Computed values

When a missing aluminum atom adjacent to a zinc-on-aluminum substitution (V_{Al}–Zn_{Al}) in sapphire (Al2O3) (charge -1, spin 3/2, about C1 symmetry, nucleus: Zn with 6 O at 1.93 to 2.18 Å, part of the defect, 4.69 Å from the atom with the most spin) is calculated with r2SCAN on HSE06 geometries (remark: the ground state is unsure), the eQV_zz/h (⁶⁷Zn) is 20.4 MHz and the integrated spin magnetization in the atom's Voronoi volume is 0.061 electrons. We ran r2SCAN on HSE06 geometries on an iridium-on-zinc substitution (Ir_{Zn}) in zincite (ZnO) (charge 0, spin 3/2, about C3v symmetry, nucleus: Zn with 4 O at 1.96 to 1.98 Å, 3.26 Å from the atom with the most spin, mean of 6 alike) and found that its eQV_zz/h (⁶⁷Zn) is -3.12 MHz and its integrated spin magnetization in the atom's Voronoi volume is 0.009 electrons.